DFT results

According to r²SCAN+rVV10, Fe2HfSe4 (P-3m1) has a largest site-resolved magnetic moment of 3.14 μ_B, a magnetization of 0.00 T, an absolute spin polarisation at the Fermi level of 0.00 % and a ferromagnetic stabilization energy relative to the lowest competing magnetic order of -162 meV per magnetic atom.
According to r2SCAN, MnN4VZn3 (C2, No. 5) has a largest site-resolved magnetic moment of 3.40 μ_B, a magnetization of 0.04 T, an absolute spin polarisation at the Fermi level of 28 % and a ferromagnetic stabilization energy relative to the lowest competing magnetic order of -184 meV per magnetic atom.
At the r2SCAN level, Li2MgTi3Sb2Te3 (R3m) shows a largest site-resolved magnetic moment of 1.24 μ_B, a magnetization of 0.00 T, an absolute spin polarisation at the Fermi level of 0.00 % and a ferromagnetic stabilization energy relative to the lowest competing magnetic order of -55 meV per magnetic atom.
At the r2SCAN level, KCaGd2Y3O5Cl6 (Cm) shows a largest site-resolved magnetic moment of 6.88 μ_B, a magnetization of 0.00 T and a ferromagnetic stabilization energy relative to the lowest competing magnetic order of -34.9 meV per magnetic atom.
According to r²SCAN+rVV10, BiIrO3 (C2/c) (remark: the magnetic order is undecided) has a largest site-resolved magnetic moment of 0.17 μ_B, a magnetization of 0.01 T and an absolute spin polarisation at the Fermi level of 2 %.
According to r2SCAN, Fe2Mg2Se5 (C2/m, No. 12) has a largest site-resolved magnetic moment of 3.58 μ_B, a magnetization of 0.00 T and a ferromagnetic stabilization energy relative to the lowest competing magnetic order of -350 meV per magnetic atom.
At the r2SCAN level, Al6Ge3Mn4Ni5O24 (C2/m, No. 12) shows a largest site-resolved magnetic moment of 3.91 μ_B, a magnetization of 0.00 T and a ferromagnetic stabilization energy relative to the lowest competing magnetic order of -42 meV per magnetic atom.
At the HSE06+D3 level, FeS5Y2 (P2_1/c, No. 14) shows a largest site-resolved magnetic moment of 3.73 μ_B, a magnetization of 0.00 T and a ferromagnetic stabilization energy relative to the lowest competing magnetic order of -160 meV per magnetic atom.